Computed values

The complex formed by a magnesium vacancy and scandium at the magnesium position in MgO (magnesium oxide) (charge +2, spin 3/2, about C2v symmetry, nucleus: O with 6 Mg at 2.09 to 2.13 Å, 5.12 Å from the atom with the most spin, mean of 2 alike) was studied in r²SCAN on HSE06 geometries (remark: in a test radical the isotropic part was over 25% off the all-electron value), where its isotropic hyperfine parameter a for ¹⁷O equals -1.59 MHz and its ¹⁷O anisotropic hfi parameter (A∥ − a)/2 equals -2.30 MHz.
Within PBEsol on HSE06 geometries, vanadium at the hafnium position in baddeleyite-type hafnium oxide (charge -2, spin 3/2, about C1 symmetry, nucleus: O with 2 Hf at 1.98 to 2.06 Å and 1 V at 2.15 Å, 2.15 Å from the atom with the most spin) is found to have an isotropic hyperfine parameter a for ¹⁷O of 3.25 MHz, a ¹⁷O anisotropic hfi parameter (A∥ − a)/2 of -0.33 MHz, an e²qQ/h for ¹⁷O of -1.10 MHz and a site spin magnetisation (Voronoi-cell integration) of 0.034 electrons.
Nickel at the zirconium position in baddeleyite (zirconia) (charge -2, spin 1, about C1 symmetry, nucleus: O with 3 Zr at 2.11 to 2.21 Å and 1 Ni at 2.21 Å, 2.21 Å from the atom with the most spin) was studied in PBEsol on HSE06 geometries, where its isotropic hyperfine parameter a for ¹⁷O equals -17.3 MHz, its ¹⁷O anisotropic hfi parameter (A∥ − a)/2 equals -4.00 MHz, its e²qQ/h for ¹⁷O equals -1.69 MHz and its site spin magnetisation (Voronoi-cell integration) equals 0.045 electrons.
N on O's site next to Zn on Ga's site in beta-Ga2O3 (space group C2/m) (charge +3, spin 1/2, on the Ga site with 4 O at a mean 1.84 Å and the O site with 3 Ga at a mean 1.91 Å, about Cs symmetry, nucleus: O with 3 Ga at 1.78 to 1.99 Å, 4.22 Å from the atom with the most spin, mean of 2 alike) was studied in HSE06, where its isotropic hyperfine parameter a for ¹⁷O equals -2.35 MHz, its ¹⁷O anisotropic hfi parameter (A∥ − a)/2 equals -1.03 MHz, its e²qQ/h for ¹⁷O equals 6.82 MHz, its EFG asymmetry parameter η equals 0.24, its site spin magnetisation (Voronoi-cell integration) equals 0.005 electrons and its net p-electron spin within the atom's projector augmented-wave sphere equals 0.004 electrons.
Within r²SCAN on HSE06 geometries, chromium at the hafnium position in HfZrO4 (HZO) (space group #7) (polar orthorhombic phase, Hf and Zr in alternate (001) planes, charge -2, spin 2, about C1 symmetry, nucleus: O with 2 Zr at 2.06 to 2.18 Å and 1 Hf at 2.11 Å, 2.5 Å from the atom with the most spin) (remark: in a test radical the isotropic part was over 25% off the all-electron value) is found to have an isotropic hyperfine parameter a for ¹⁷O of -8.71 MHz and a ¹⁷O anisotropic hfi parameter (A∥ − a)/2 of -1.11 MHz.
F on O's site next to Zr on Si's site in α-quartz SiO2 (space group P3221) (charge 0, spin 1/2, about C1 symmetry, nucleus: O with 2 Si at 1.62 Å, 3.36 Å from the atom with the most spin) was studied in DD-PBE0 on HSE06 geometries (remark: this charge is never the stable one), where its isotropic hyperfine parameter a for ¹⁷O equals -99.5 MHz, its ¹⁷O anisotropic hfi parameter (A∥ − a)/2 equals -4.79 MHz, its e²qQ/h for ¹⁷O equals -5.76 MHz and its site spin magnetisation (Voronoi-cell integration) equals 0.070 electrons.
Si on Al's site next to Si on Al's site in theta-Al2O3 (space group C2/m) (charge -1, spin 1/2, on the Al site with 4 O at a mean 1.77 Å and the Al site with 6 O at a mean 1.93 Å, about Cs symmetry, nucleus: O with 4 Al at 1.82 to 2.00 Å, 3.71 Å from the atom with the most spin, mean of 2 alike) was studied in PBEsol on HSE06 geometries (remark: this charge is never the stable one), where its isotropic hyperfine parameter a for ¹⁷O equals -35.3 MHz, its ¹⁷O anisotropic hfi parameter (A∥ − a)/2 equals -3.19 MHz, its e²qQ/h for ¹⁷O equals -0.94 MHz and its site spin magnetisation (Voronoi-cell integration) equals 0.033 electrons.
Within HSE06, the complex formed by nitrogen at the oxygen position and nitrogen at the oxygen position in cubic yttrium oxide (charge +2, spin 1, about C2 symmetry, nucleus: O with 4 Y at 2.22 to 2.35 Å, 3.03 Å from the atom with the most spin, mean of 2 alike) is found to have an isotropic hyperfine parameter a for ¹⁷O of 0.68 MHz, a ¹⁷O anisotropic hfi parameter (A∥ − a)/2 of -0.15 MHz, a site spin magnetisation (Voronoi-cell integration) of -0.001 electrons and a net p-electron spin within the atom's projector augmented-wave sphere of -0.002 electrons.
Within HSE06, the complex formed by yttrium at the hafnium position and a silicon-on-hafnium antisite in hafnon (hafnium silicate) (charge 0, spin 1/2, about Cs symmetry, nucleus: O with 1 Si at 1.70 Å and 1 Y at 2.50 Å, with the most spin) (remark: a lower, rearranged state exists) is found to have an isotropic hyperfine parameter a for ¹⁷O of -44.4 MHz, a ¹⁷O anisotropic hfi parameter (A∥ − a)/2 of -129 MHz, an e²qQ/h for ¹⁷O of -14.7 MHz, an EFG asymmetry parameter η of 0.46, a site spin magnetisation (Voronoi-cell integration) of 0.875 electrons and a N_s↑ − N_s↓ in the atom's PAW sphere of 0.012 electrons.
The complex formed by fluorine at the oxygen position and aluminum at the germanium position in hexagonal germanium dioxide (charge +1, spin 1/2, about C1 symmetry, nucleus: O with 1 Al at 1.69 Å and 1 Ge at 1.73 Å, 2.76 Å from the atom with the most spin) was studied in HSE06 (remark: HSE06, which gave the structure, may spread the hole too far), where its isotropic hyperfine parameter a for ¹⁷O equals -10.3 MHz, its ¹⁷O anisotropic hfi parameter (A∥ − a)/2 equals -14.9 MHz, its e²qQ/h for ¹⁷O equals -5.37 MHz, its EFG asymmetry parameter η equals 0.12, its site spin magnetisation (Voronoi-cell integration) equals 0.087 electrons and its N_s↑ − N_s↓ in the atom's PAW sphere equals 0.002 electrons.
The complex formed by lithium at the zinc position and lithium at the zinc position in ZnO (zinc oxide) (charge -1, spin 1/2, about C1 symmetry, nucleus: O with 2 Zn at 1.98 to 1.99 Å and 1 Li at 2.04 Å, with the most spin) was studied in r²SCAN on HSE06 geometries (remark: in a test radical the isotropic part was over 25% off the all-electron value), where its isotropic hyperfine parameter a for ¹⁷O equals -72.7 MHz and its ¹⁷O anisotropic hfi parameter (A∥ − a)/2 equals -91.4 MHz.
Tungsten at the tin position in tetragonal rutile tin dioxide (charge +1, spin 1/2, about D2h symmetry, nucleus: O with 1 W at 1.99 Å and 2 Sn at 2.10 to 2.11 Å, 1.99 Å from the atom with the most spin, mean of 4 alike) was studied in DD-PBE0 on HSE06 geometries (remark: sensitive to the k-mesh), where its isotropic hyperfine parameter a for ¹⁷O equals 2.38 MHz, its ¹⁷O anisotropic hfi parameter (A∥ − a)/2 equals -2.91 MHz, its e²qQ/h for ¹⁷O equals 4.01 MHz and its site spin magnetisation (Voronoi-cell integration) equals 0.033 electrons.
Cr on Ti's site in anatase TiO2 (space group I41/amd) (charge 0, spin 1, about C2v symmetry, nucleus: O with 2 Ti at 1.90 to 1.96 Å and 1 Cr at 1.95 Å, 1.95 Å from the atom with the most spin, mean of 2 alike) was studied in r²SCAN on HSE06 geometries (remark: in a test radical the isotropic part was over 25% off the all-electron value), where its isotropic hyperfine parameter a for ¹⁷O equals -0.82 MHz and its ¹⁷O anisotropic hfi parameter (A∥ − a)/2 equals 1.21 MHz.